Calculated properties

formula & symmetry & system & functional & remark & result \\
\hline
gaseous Mg(OH)(OEt) & - & name: ethoxo(hydroxo)magnesium & binary-encounter-Bethe (BEB) theory on G0W0 levels//ωB97X-D3(BJ) & this method missed its lab check & maximum total electron-impact ionization cross section 12.7 Å² \\
amorphous In-Zn oxide (In:Zn = 2:1) & - & O atom (neighbours In at 2.04 Å (which has 5 O), In at 2.10 Å (5 O), In at 2.10 Å (5 O); 3.03 Å from the defect) at an O vacancy (charge +2; the missing O was bonded to 4 In and 1 Zn; nearest metals Zn at 2.3 Å, In at 2.4 Å, In at 2.4 Å, In at 2.5 Å and In at 2.8 Å) & r2SCAN with a full core hole & such values missed their lab check; a learned potential made the glass; includes a lasting rearrangement of the glass & O K-edge onset energy relative to that of the same atom in the defect-free cell -0.59 eV; centre-of-gravity shift of the O K-edge absorption spectrum with respect to the same atom in the defect-free cell 0.13 eV \\
N(O) substitutional point defect at the 180° domain wall with (010) wall plane in FE orthorhombic Pca2_1 ZrO$_2$ & - & no sign change of the tetragonal X$_2$⁻ mode, polar layers in register, net charge -1, defect at fractional position (0.25, 0.75, 0.25) of the nonpolar parent, O site with CN = 3, wall area 54 Å² per defect, wall migration by the shift-inside path (O stays in its cation tetrahedron) & r2SCAN on r2SCAN+rVV10 geometries & not checked against measurements & activation energy for motion of an equal area of pristine domain wall 0.056 eV \\
4H-SiC & - & vanadium-on-Si substitution next to a vacant Si site, 4H polytype, charge -1, spin 1, on the hexagonal site of Si and the quasi-cubic site of Si, about Cs symmetry, nucleus: V with 4 C at 1.77 to 2.01 Å, part of the defect, 3.1 Å from the atom with the most spin & HSE06 & not checked against measurements & C$_Q$(⁵¹V) 6.95 MHz; electric field gradient asymmetry parameter 0.21 \\
an adlayer of atomic Cu on Al/Cu-terminated θ-CuAl2(101) & - & 1.41 nm² cell & rev-vdW-DF2 & not checked against measurements & integral formation energy per adsorbate at 0.7 nm⁻², Cu(s) reference 0.00 eV \\
rutile SnO$_2$(110) bearing terminal and bridging OH at 4.7 and 4.7 nm⁻² respectively & - & C atom (in CH4InO; bonded to 3 H and In) of the adsorbed product of the step O-InMe2* + H2O → O-InMe(OH)* + CH4 (earlier: InMe3 binds at O-H and loses Me as CH4), at a coverage of 0.78/nm² & HSE06 ΔSCF on r2SCAN+rVV10 geometries & its lab check passed, but had no case like this; the product may have lower forms & C 1s BE (vs. E$_{vac}$ of the adsorbate-free surface, one-point calibration to experiment) 289.90 eV \\
wurtzite AlN & P63mc & O on N's site next to O on N's site, charge -2, C1 symmetry, local vibrational mode: the only one, mainly a stretch of Al-O & r2SCAN & may lie within the host's longitudinal optical band & harmonic wavenumber shift Δν̃ of the doubly ¹⁸O-labeled defect relative to the ¹⁶O/¹⁶O defect -20.8 cm⁻¹; harmonic wavenumber shift on replacing a nearby ¹⁴N with ¹⁵N -9.5 cm⁻¹ \\
wurtzite GaN & No. 186 & B-on-Ga substitution next to a Ca-on-Ga substitution (B$_\text{Ga}$–Ca$_\text{Ga}$), charge-state-specific ground-state geometry & DD-r2SCAN & not checked against measurements & min eig(P$_{ij}$), elastic dipole tensor, q = -1, E$_F$ − E$_{VBM}$ = 0 (positive for expansion) -2.5 eV; middle eigenvalue of the elastic dipole tensor, charge state -1, E$_F$ at the valence band maximum (positive for lattice expansion) -1.6 eV; largest principal elastic dipole component, q = -1, Fermi level referenced to and set at the VBM (positive sign for lattice dilation) 13.7 eV \\
amorphous GaZnO_x (Ga/Zn = 1/5) & - & O atom (bonded to 3 Zn; to 4 Zn without the defect; 1.69 Å from the defect) at interstitial H (charge +1; as a hydroxyl; nearest metals Zn at 2.5 Å, Zn at 2.6 Å, Zn at 2.6 Å, Zn at 2.7 Å and Zn at 2.7 Å) & LAK on r2SCAN geometries & such values missed their lab check; a learned potential made the glass; includes a lasting rearrangement of the glass & ¹⁷O quadrupole coupling C_Q (eQV_zz/h) -2.77 MHz \\
ZnF$_2$(110) slab & - & ligand transfer F* + SiBr4 → Br* + SiFBr3, which hands Br to a top Zn atom (originally bonded to 5 F), 1.65 nm² supercell & rev-vdW-DF2//r2SCAN+rVV10 & r2SCAN+rVV10 missed its lab check on barriers; a more strongly bound state lies off this path & max_(i<j) (E$_j$ − E$_i$) along the reaction path, including desorption 0.63 eV \\
amorphous multicomponent oxide with In, Ga and Zn cations in a mole ratio of 2:3:1 & - & In atom (bonded to 6 O; 3.59 Å from the defect) at an O vacancy (charge +2; the missing O was bonded to 2 In and 2 Ga; nearest metals Ga at 2.4 Å, In at 2.5 Å, Ga at 2.6 Å, In at 2.9 Å and In at 3.6 Å) & r2SCAN & not checked against measurements; a learned potential made the glass; without the cell's charged background, about 0.2 eV higher per unit of positive charge; with the core hole its sign may differ & In 1s binding energy shift in the initial-state approximation, relative to the In mean in the pristine film 0.06 eV; In 1s binding energy shift in the initial-state approximation, relative to the same atom without the defect 0.19 eV \\
ZrSiO4 & I41/amd & Al on Si's site, charge +1, spin 1, about C2 symmetry, nucleus: O with 1 Si at 1.63 Å and 2 Zr at 2.14 to 2.28 Å, 2.81 Å from the atom with the most spin, mean of 2 alike & HSE06 & a lower, rearranged state exists & ¹⁷O principal hyperfine coupling constant (smallest in magnitude) 0.69 MHz; ¹⁷O principal hyperfine coupling constant (middle by magnitude) 0.89 MHz; principal component of A(¹⁷O) with the largest absolute value -5.52 MHz; core-polarization contribution to the ¹⁷O isotropic hyperfine coupling constant 1.58 MHz \\
bare Ir(111) slab & - & P atom (bonded to 3 Cl, and to Ir of the surface) of intact adsorbed PCl3, at a coverage of 0.98/nm² & RPBE ΔSCF on r2SCAN+rVV10 geometries & its lab check passed, but had no case like this; at best metastable, as a reacted form is lower & E$_B$(P 2p3/2) (E$_F$ = 0, calibrated to one experimental line) 132.24 eV \\
gas-phase dissociation S(NEt2)2⁺ → S(NEt2) + NEt2⁺ (rearranged) & - & - & ωB97M-V//ωB97X-D3(BJ) & not checked against measurements & dissociation energy D_0 0.13 eV \\
freestanding Hf$_{0.5}$Zr$_{0.5}$O$_2$ membrane with (001) faces and 6 cation layers, derived from the monoclinic P21/c polymorph & - & Hf and Zr in alternate planes, 2×1 cell, bare, doped with 1 Ce for Hf per 53 Å² cell, dopants in the middle layers & one-shot HSE06 on r2SCAN+rVV10 orbitals and geometries & not checked against measurements; the k-mesh can miss a band edge & E$_{vac}$ − E$_{VBM}$ at the face with the higher vacuum level before doping 8.62 eV; ionization energy of the face with the lower pre-doping vacuum level 8.12 eV; χ at the face whose vacuum level was higher before doping 4.15 eV; EA of the face with the lower vacuum level before doping 3.65 eV; calculated electronic band gap (counting any surface states) 4.47 eV \\
bare β-Ga$_2$O$_3$(010) & - & ordered monolayer of the amine C12H27N (R-NH2 → RNH2*, R = dodecyl), molecules packed at 4.37 per nm², 3 to a cell & r2SCAN+rVV10 on rev-vdW-DF2 geometries & this kind of calculation missed its lab check; such changes were mostly too negative; includes a rearrangement of the surface & WF shift vs. uncoated substrate (flat-band vacuum-level step) -2.53 eV \\